First-principles data

Task: estimate the HSE06 result for the (10-11) face of trigonal GaSiO<sub>3</sub> (space group P-31m, no. 162) (10.1 Å film).
Answer: VBM depth below vacuum 7.8 eV

Task: estimate the BEEF-vdW result for the (10-10) face of rhombohedral Co-Cu-Sn compound CoCuSn<sub>6</sub> (space group R-3, no. 148) (5.3 Å film) (remark: doubtful: it includes the strain energy of another functional's geometry).
Answer: specific surface energy 0.4 J/m2

Task: estimate the r2SCAN result for orthorhombic ordered Mo<sub>0.25</sub>W<sub>0.75</sub>Au<sub>2</sub> (space group Imm2, no. 44).
Answer: calculated band gap 0.0 eV

Q: What does PBEsol+DMFT give for the Mg<sub>V</sub> defect in hexagonal V<sub>2</sub>CS (space group P6<sub>3</sub>/mmc, no. 194) (1 in 16)?
A: The long-time d-shell moment in the paramagnet (maximum over sites) is 0.266 μB and the max. d-shell μ<sub>inst</sub> is 1.806 μB.

Task: estimate the r2SCAN result for As substituting for Ni in PdNiGe (space group P4/nmm) (1 in 8).
Answer: electronic DOS in a window of about ±0.4 eV centered on the Fermi energy 0.434 states/eV per atom

Q: What does r2SCAN+D3(BJ) give for a 2D form of monoclinic hafnium tin sulfide HfSnS<sub>4</sub> (space group C2/c, no. 15) (1 layer)?
A: The reciprocal of the direction-averaged inverse hole effective mass is 0.469 m₀.

Q: What does r2SCAN+D3(BJ) give for triclinic magnesium mercury oxide MgHg<sub>2</sub>O<sub>3</sub> (space group P1, no. 1)?
A: The average distance d<sub>avg</sub> from Mg to the 2 nearest atoms is 2.034 Å.

Task: estimate the r2SCAN result for a (11-20)-cut slab of iridium boride IrB (about 14 Å thick, with Ni for the outermost Ir).
Answer: electronic DOS in a window of about ±0.2 eV centered on the Fermi energy 0.311 states/eV per atom

Q: What does vdW-DF-cx give for the (0001) face of trigonal Au<sub>6</sub>GeBi<sub>2</sub> (space group P-3m1, no. 164) (17.4 Å film)?
A: The electronic DOS in a window of about ±0.2 eV centered on the Fermi energy is 0.369 states/eV per atom.

Q: What does BLYP give for a neutral Sc vacancy in a sheet of ScInS3 (20-atom cell) (remark: doubtful: the cell, or its vacuum, may be too small for this result)?
A: The EA is 5.5 eV.

Q: What does HSE06 give for the (010) face of orthorhombic Mg-La-Au-Sn compound Mg<sub>2</sub>La<sub>3</sub>Au<sub>3</sub>Sn (space group Amm2, no. 38) (13.1 Å film) (remark: doubtful: it includes the strain energy of another functional's geometry)?
A: The specific surface energy is 1.1 J/m2.

Q: What does r2SCAN give for monoclinic silver indium gallium selenide Ag<sub>3</sub>In<sub>2</sub>GaSe<sub>6</sub> (space group C2/m, no. 12)?
A: The mean atomic volume is 22 A^3/atom.

Q: What does PBEsol give for tetragonal Mn-Pt-Al compound Mn<sub>2</sub>PtAl<sub>3</sub> (space group P4/mmm, no. 123)?
A: The electronic DOS in a window of about ±0.4 eV centered on the Fermi energy is 0.679 states/eV per atom, the electron spin polarization in an energy window around E<sub>F</sub> is -58.06 % and the highest spin moment of any atom is 1.506 μB.

Q: What does r2SCAN give for the neutral V<sub>O</sub> defect (2-fold site) in trigonal thallium aluminum molybdenum oxide TlAlMo<sub>2</sub>O<sub>8</sub> (space group P-3m1, no. 164) (36-atom cell)?
A: The mean outward displacement of first-shell atoms from the defect site is 0.167 Å and the displacement d<sub>max</sub> of the most displaced host atom is 0.282 Å.

Task: estimate the r2SCAN result for the (100) face of tetragonal calcium zinc aluminum silicide CaZn<sub>2</sub>AlSi (space group I-4m2, no. 119) (4.0 Å film).
Answer: work function Φ 4.4 eV

Task: estimate the PBEsol result for the (11-20) face of trigonal thorium copper phosphide ThCu<sub>2</sub>P<sub>2</sub> (space group P-3m1, no. 164) (7.9 Å film).
Answer: calculated band gap 0.3 eV

Task: estimate the r2SCAN result for the Fe<sub>Co</sub> defect in tetragonal Co-Ni-Cu compound CoNi<sub>3</sub>Cu<sub>4</sub> (space group P-4m2, no. 115) (1 in 4).
Answer: electronic DOS in a window of about ±0.4 eV centered on the Fermi energy 0.777 states/eV per atom, electron spin polarization in an energy window around E<sub>F</sub> -55.98 %, net magnetic moment of the simulation cell (spin only) 14.62 μB and highest spin moment of any atom 3.213 μB

Task: estimate the SevenNet-0 (machine-learned potential) result for Cl substituting for O in Ba2OsBiO6 (space group R-3) (1 in 18) (remark: not the ground state).
Answer: substitutional energy 1.2 eV

Task: estimate the HSE06 result for the (311) face of Cu3Au-type MnNi<sub>3</sub> (6.3 Å film) (remark: doubtful: it includes the strain energy of another functional's geometry).
Answer: specific surface energy 2.0 J/m2

Q: What does r2SCAN give for the (110) face of cubic cesium potassium nickel fluoride Cs<sub>2</sub>KNiF<sub>6</sub> (space group Fm-3m, no. 225) (12.5 Å film)?
A: The mean nearest-neighbour (NN) spacing is 2.184 Å, the height difference between the highest and lowest nuclei in the film is 11.74 Å and the shortest interatomic distance is 1.787 Å.

Q: What does DD-RSH-CAM give for orthorhombic calcium indium aluminum sulfide CaInAlS<sub>4</sub> (space group Cmcm, no. 63)?
A: The calculated widest DOS gap near the Fermi level E<sub>F</sub> is 3.215 eV and the calculated energy gap between occupied and unoccupied states is 3.215 eV.

Q: What does MN15-L give for the Ga<sub>Ir</sub> defect in hexagonal Ir-Al compound IrAl<sub>3</sub> (space group P6<sub>3</sub>/mmc, no. 194) (25% Ga)?
A: The electronic DOS in a window of about ±0.4 eV centered on the Fermi energy is 0.270 states/eV per atom.

Task: estimate the HSE06 result for monoclinic Rb<sub>2</sub>CuAgZn<sub>2</sub>S<sub>4</sub> (space group C2/m, no. 12).
Answer: calculated band gap 3.1 eV

Task: estimate the r2SCAN+rVV10 result for the (010) face of monoclinic tin titanium oxide SnTiO<sub>3</sub> (space group P2<sub>1</sub>/m, no. 11) (3.7 Å film).
Answer: calculated minimum vertical band gap 3.189 eV